DFT results

Cs6Ag2O [P63mc] by r2SCAN meta-GGA -> silver 4d density of states at the Fermi energy per eV per silver atom 0.002, oxygen 2p density of states at the Fermi energy per eV per oxygen atom 0.074
Ca2Pd8As [Amm2] by r2SCAN meta-GGA -> bare Drude plasma energy 3.47 eV, smallest principal Drude plasma energy ħω_p 2.38 eV, LSPR quality factor −ε′/ε″ (λ = 633 nm) 0.34, solar absorptivity of the opaque material 37 %, luminous transmittance of a 10 nm thick film 25 %, width of the energy range where the principal components of Re ε differ in sign 0.00 eV
Cu4ZrTe4 [I-42m] by r2SCAN+rVV10 -> average electron effective mass 0.82 m_e
Bi3ScBa3 [P21/c, No. 14] by r2SCAN+SOC -> valence-band spin splitting 0.00 meV, spin-splitting parameter α of the valence band 0.00 eV Å, CB spin splitting 0.00 meV, conduction-band spin-splitting coefficient α 0.00 eV Å